crystal  symmetry  case  theory  incompressibility [GPa]
Rh6FeIr  P-3m1  2 + 2 superlattice  MACE-MPA-0 (machine-learned potential)  259
Al<sub>2</sub>S<sub>2</sub>Te  I4<sub>1</sub>md, No. 109  -  PET-OMat-S (machine-learned potential)  25